First-principles data

PBE gives an ultrathin sheet of SbVSe₄ (space group P2/m, no. 10) (2 layers) (remark: doubtful) a spin polarization near EF of 41.92 %. PBE predicts that the (110) surface of stishovite (SiO2) (space group P42/mnm) (12.0 Å film) has an EA of 4.18 eV. Measurements on SiO2 (amorphous) find an electron affinity of 0.9 eV (300 K, approximate). r2SCAN gives the (100) surface of AuCuSn8 (space group C222) (9.7 Å film) a workfunction of 4.44 eV. PBEsol gives V₂Nb₄C₃N₃ (100) (space group C2/m, no. 12) (9.1 Å film) a surface energy σ of 2.54 J/m^2. PW91 gives VTi₃O₈ (space group C2/m, no. 12) (remark: doubtful: it includes the strain energy of another functional's geometry) an E_form of -2.93 eV atom⁻¹. PBEsol predicts that Al₄Tb (space group Imma, no. 74) has an E_form of -0.36 eV atom⁻¹. PBE+D3(BJ) predicts that a (111) film of LuGa3 (about 10 Å thick, with In for the outermost Ga) has a computed Eg of 0.00 eV. HSE06@PBE gives the (010) surface of Ge2SiN4 (space group P21/m) (7.6 Å film) an E_vac − E_VBM of 6.77 eV. PBEsol predicts that the point defect S_{N} (next to 1 Nb and 5 Zr) in NbZr₃N₄ (space group Cmmm, no. 65) (1 in 16) has a substitution energy E_sub of 2.43 eV. PBEsol gives P substituting for Te in rock-salt SnTe (space group Fm-3m) (1 in 16) a computed HOMO-LUMO gap of 0.000 eV. PBEsol predicts that Sb substituting for Si in 2H-SiC (space group P63mc) (1 in 18) has an a-axis length of 3.111 angstrom, a c of 5.076 angstrom, a doped-site bond distance d_avg, averaged over the 4 nearest neighbours of 2.092 angstrom and a change in average atomic volume of 2.697 %. PBEsol predicts that the point defect P_{O} in Cu₂O (dicopper oxide) (space group P4₂/nnm, no. 134) (under +0.8% of biaxial strain in the (001) plane, 1 in 8) has a substitution energy E_sub of 2.40 eV. PBE predicts that GaAlInYO₆ (space group R3, no. 146) (remark: doubtful: it includes the strain energy of another functional's geometry) has an E_form of -2.39 eV atom⁻¹. PBEsol predicts that AgKSiO₃ (space group C2/c, no. 15) has an a-axis length of 6.128 angstrom, a length of lattice vector b of 10.98 angstrom, a c of 5.059 angstrom, a volumetric mass density of 4.388 g cm⁻³, an avg. NN distance rNN of 1.885 angstrom and a conventional unit-cell parameter β of 97.13 deg. PBE predicts that 15R-zinc(II) sulfide has an a-axis length of 3.846 angstrom, a c of 47.18 angstrom, a volumetric mass density of 4.016 g cm⁻³, an avg. NN distance rNN of 2.356 angstrom and a minimum atomic pair distance r_min of 2.355 angstrom. In experiments on it, a = 3.82, c = 46.8 Å (15R, hexagonal axes). In experiments on ZnS (phase not stated), the density is 4.1 g/cm³. r2SCAN+rVV10 gives LiAuO (space group I4/mmm) a computed largest eigenvalue gap in the neighborhood of the Fermi level of 1.241 eV and a computed HOMO-LUMO gap of 1.241 eV.